Computed values

## ordered In0.25Al0.75N (Cm, monoclinic)
r2SCAN results
density: 4.50 g/cm³
energy above competing phases: 85 meV/atom
cohesive energy: 5.20 eV/atom

## Hf2Fe3Si (P6_3/mmc, hexagonal)
r2SCAN+rVV10 results
density: 10.91 g/cm³
energy above competing phases: -19 meV/atom
cohesive energy: 6.00 eV/atom
states at Fermi level: 0.34 per eV per atom

## ErRuGa3 (Pm-3m)
r2SCAN results
density: 9.31 g/cm³
energy above competing phases: -9 meV/atom
states at Fermi level: 0.31 per eV per atom

## Ca3Au2Ge3 (Cmcm, orthorhombic)
r2SCAN results
density: 6.88 g/cm³
energy above competing phases: 30 meV/atom
cohesive energy: 3.84 eV/atom
states at Fermi level: 0.34 per eV per atom

## ordered SnTe0.75Se0.25 (P2/c, monoclinic)
r2SCAN+rVV10 results
density: 6.39 g/cm³
energy above competing phases: 22 meV/atom
cohesive energy: 3.32 eV/atom
states at Fermi level: 0.00 per eV per atom

## Mg2B2O5 (P-1)
r2SCAN results
density: 2.92 g/cm³
energy above competing phases: -17 meV/atom
cohesive energy: 6.18 eV/atom
lab value: density 2.92 g/cm³ (triclinic)

## MgSeO4 (Pnma)
r2SCAN results
density: 3.73 g/cm³
energy above competing phases: -68 meV/atom
cohesive energy: 4.17 eV/atom

## Bi2Ta3S6 (P6_3/mcm, hexagonal)
r2SCAN results
density: 7.68 g/cm³
energy above competing phases: -38 meV/atom
cohesive energy: 5.22 eV/atom
states at Fermi level: 0.30 per eV per atom

## In2Ga4O9 (P-3c1, trigonal)
r2SCAN results
density: 6.80 g/cm³
energy above competing phases: 51 meV/atom
cohesive energy: 4.74 eV/atom

## RbCuO2 (Cmcm)
r2SCAN+U results
density: 3.87 g/cm³
energy above competing phases: -32 meV/atom

## Ca6ZrO8 (Fm-3m)
r2SCAN results
density: 3.51 g/cm³
energy above competing phases: 16 meV/atom
cohesive energy: 6.06 eV/atom

## NaLi2AsO4 (Pmn21)
r2SCAN results
density: 3.21 g/cm³
energy above competing phases: -9 meV/atom
cohesive energy: 4.33 eV/atom

## LaCu2O4 (C2/c, monoclinic)
r2SCAN+U results
density: 6.49 g/cm³
energy above competing phases: -21 meV/atom

## Ta4NiGa (P4/nbm)
r2SCAN results
density: 14.60 g/cm³
energy above competing phases: 14 meV/atom
cohesive energy: 6.82 eV/atom
states at Fermi level: 0.67 per eV per atom

## Ti3Ir3Al2 (P4/mmm, tetragonal)
PBEsol results
density: 10.98 g/cm³
energy above competing phases: 93 meV/atom
states at Fermi level: 0.61 per eV per atom

## Ti5NbC3 (C2/m, monoclinic)
r2SCAN results
density: 5.10 g/cm³
energy above competing phases: 42 meV/atom
cohesive energy: 6.57 eV/atom
states at Fermi level: 0.56 per eV per atom

## KBaAlH6 (Pnma, orthorhombic)
r2SCAN results
density: 2.80 g/cm³
cohesive energy: 2.71 eV/atom

## NiTeO3 (Pnma, orthorhombic)
r2SCAN+U results
density: 6.63 g/cm³
energy above competing phases: 44 meV/atom

## double perovskite Cs2NaScF6
r2SCAN results
density: 4.33 g/cm³
energy above competing phases: -34 meV/atom
cohesive energy: 4.76 eV/atom

## K3Cr11S18 (C2/m, monoclinic)
r2SCAN results
density: 3.48 g/cm³
energy above competing phases: -3 meV/atom
cohesive energy: 4.11 eV/atom

## TiMoC2 (R-3m)
r2SCAN results
density: 6.85 g/cm³
energy above competing phases: 109 meV/atom
cohesive energy: 6.91 eV/atom
states at Fermi level: 0.31 per eV per atom

## NiSn (P6_3/mmc, hexagonal)
r2SCAN results
density: 8.67 g/cm³
energy above competing phases: -3 meV/atom
cohesive energy: 4.17 eV/atom
states at Fermi level: 0.48 per eV per atom

## Ge4SiS6 (Cc, monoclinic)
r2SCAN+rVV10 results
density: 3.26 g/cm³
energy above competing phases: 123 meV/atom
cohesive energy: 3.89 eV/atom

## Cs2TcCl6 (Fm-3m, cubic)
r2SCAN results
density: 3.45 g/cm³
energy above competing phases: -181 meV/atom
cohesive energy: 3.44 eV/atom

## PbAl2Sb2O7 (R32)
r2SCAN results
density: 5.24 g/cm³
energy above competing phases: 48 meV/atom
cohesive energy: 5.05 eV/atom

## ordered Ga0.25Al0.75N (Pm, monoclinic)
r2SCAN results
density: 4.03 g/cm³
energy above competing phases: 4 meV/atom
cohesive energy: 5.48 eV/atom

## BaCaMgP2 (P3m1, trigonal)
r2SCAN results
density: 3.11 g/cm³
energy above competing phases: 58 meV/atom
cohesive energy: 3.73 eV/atom

## CoO2 (C2/m, monoclinic)
r2SCAN+U+rVV10 results
density: 4.88 g/cm³
energy above competing phases: 173 meV/atom

## SnIrTe (P2_1/c, monoclinic)
r2SCAN results
density: 10.65 g/cm³
energy above competing phases: 2 meV/atom
cohesive energy: 4.62 eV/atom

## euclase (BeAlSiO4(OH))
r2SCAN results
density: 3.09 g/cm³
energy above competing phases: -3 meV/atom
cohesive energy: 5.97 eV/atom
lab value: density 3.1 g/cm³ (euclase, monoclinic)

## Sc2GeSb (R-3m, rhombohedral)
r2SCAN results
density: 5.10 g/cm³
cohesive energy: 4.47 eV/atom
states at Fermi level: 0.533 per eV per atom

## TlCuMnS2 (I-4m2, tetragonal)
r2SCAN results
density: 6.24 g/cm³
energy above competing phases: -13 meV/atom
cohesive energy: 3.70 eV/atom